ordered Li$_2$MgSi$_{0.5}$Ge$_{0.5}$O$_4$ (Pm, #6), on the lattice of Li4Cd2SiGeO8
functional: DFT (PBEsol)
mean distance to the nearest neighbour: 1.826 Å
mean distance from the Mg site to its 4 nearest neighbours: 2.027 Å

InPt$_4$Pr (F-43m, #216)
functional: DFT (PBEsol)
magnetic moment: 0.33 μB per atom

BiGaMn$_6$ (P-6m2, #187), +1.6% uniaxial strain along [0001]
functional: DFT (PBE)
density of states within about 0.2 eV of the Fermi level: 0.886 states/eV per atom
spin polarisation near the Fermi level: -1.65 %
largest spin moment on one atom: 1.915 μB

ordered W$_{0.5}$Mo$_{0.5}$ (Amm2, #38), +0.75% uniaxial strain along [010]
functional: PET-OMat-S (machine-learned potential)
volume: 16.0 Å³ per atom

CdHgZn3S5 (R3m), -2.25% biaxial strain in the (11-20) plane, other dimensions held
functional: DFT (PBEsol)
hole mass (harmonic mean over directions): 0.417 m_e
energy relative to the unstrained cell: 12.26 meV/atom
mean in-plane stress, positive in tension: -3.999 GPa

BiAg$_2$ (P6/mmm, #191)
functional: MACE-MPA-0 (machine-learned potential)
volume: 23.2 Å³ per atom

ordered Mg$_{0.5}$Zn$_{0.25}$Hg$_{0.25}$S$_{0.25}$Te$_{0.75}$ (Pmm2, #25), -1% biaxial strain in the (001) plane
functional: MACE-MPA-0 (machine-learned potential)
volume: 30.9 Å³ per atom

HgLi$_3$ (Pm-3m, #221)
functional: MACE-MPA-0 (machine-learned potential)
shear modulus (Hill average): 13.33 GPa
Young's modulus (Hill average): 34.41 GPa
elastic constant C11: 35.34 GPa
elastic constant C12: 23.35 GPa
elastic constant C44: 22.58 GPa
Poisson's ratio (Hill average): 0.290

cubic strontium hafnate (Pm-3m, #221)
functional: hybrid DFT (HSE06)
calculated band gap: 5.30 eV
lab value: band gap = 6.1 eV (cubic perovskite)

germanium(IV) nitride (I-43d, #220), -2.4% uniaxial strain along [110]
functional: DFT (PBEsol)
calculated band gap: 1.91 eV

Zr$_2$Pb$_3$O$_7$ (I4/mmm, #139)
functional: DFT (r2SCAN)
calculated smallest direct gap: 2.469 eV

lithium tetrabromopalladate(II) (P4/mmm, #123)
functional: DFT (PBEsol)
remark: doubtful
mean electronic relative permittivity: 4.130
long-wavelength refractive index (mean over directions): 2.032

HfPtS4 (C2/m)
functional: DFT (LDA)
remark: doubtful: the gap is so narrow that the bands may be inverted
electron effective mass: 0.38 electron masses

2H-tungsten disulphide (P6$_3$/mmc, #194), at 0.5 GPa
functional: rev-vdW-DF2
density: 7.716 g/cm³
mean distance to the nearest neighbour: 2.415 Å
shortest distance from W to another atom: 2.415 Å
lab value: WS2 (tungstenite, P63/mmc) at ambient pressure: density = 7.7325 g/cm³ (X-ray)

bismuth trisulfide, free-standing 2D crystal, -1% biaxial strain in its plane
functional: SCAN
ionization energy: 6.12 eV

Ni3Cd3Te4 (Pm), -2.4% biaxial strain in the (010) plane
functional: r²SCAN+rVV10
density of states within about 0.2 eV of the Fermi level: 0.464 states/eV per atom

Ga$_3$CuLa (I-4m2, #119)
functional: PBE+D3
density of states within about 0.2 eV of the Fermi level: 0.265 states/eV per atom

InGaAlN3 (P3m1)
functional: DFT (PBE)
lattice constant a: 3.076 Å
lattice constant c: 7.608 Å
density: 6.752 g/cm³
mean distance to the nearest neighbour: 2.144 Å
shortest distance from In to its first shell of neighbours: 2.296 Å
longest distance from In to its first shell of neighbours: 2.304 Å

ZrNiLi$_2$O$_4$ (C2/m, #12)
functional: DFT (LDA)
magnetic moment: 0.25 μB per atom

ZnZr2NiIn (Cmmm), at 2.5 GPa
functional: DFT (LDA)
calculated band gap: 0.00 eV

Cs3TaO8 (I-42m), +3% biaxial strain in the (110) plane
functional: PET-OMat-S (machine-learned potential)
volume: 20.7 Å³ per atom

ScGaO$_3$ (R-3c, #167)
functional: DFT (PBE)
volume: 11.9 Å³ per atom

K2ClBr (R-3m), +2.25% biaxial strain in the (0001) plane
functional: DFT (PBEsol)
lowest optical phonon at the zone centre (negative if imaginary): 84.89 cm⁻¹

CoNiCuSn (P21/m), -0.75% uniaxial strain along [001]
functional: vdW-DF-cx
density of states within about 0.2 eV of the Fermi level: 1.002 states/eV per atom
spin polarisation near the Fermi level: -48.11 %
largest spin moment on one atom: 1.146 μB